Compound, Case, Theory, Remark, Result
(101)-oriented α-cristobalite SiO2 with a single-silanol surface concentration of 4.9 × 10¹⁴ cm⁻², "surface O atom (bonded to Si, and to W of the adsorbate; 0.3 Å below the adsorbate-free surface's top heavy atom) beside the adsorbed product of the step O-WCl4* + BEt3 → O-WEtCl3* + BEt2Cl (earlier: WCl5 binds at O-H and loses Cl as HCl), coverage = 0.61/nm2", r2SCAN+rVV10, the product may have lower forms, internuclear distance of the oxygen-silicon bond 1.66 Å; interatomic distance of the O-W bond (substrate to adsorbate) 1.84 Å
Ru(EtCp)2 adsorbed on Al-terminated RuAl(100) precovered with 6.2 CH3 per nm², slab cell with a surface area of 1.61 nm², optB88-vdW//rev-vdW-DF2, the same calculation in rev-vdW-DF2 missed its lab check on clean surfaces, "surface binding energy of the adsorbate, Eb (negative if bound) -1.01 eV"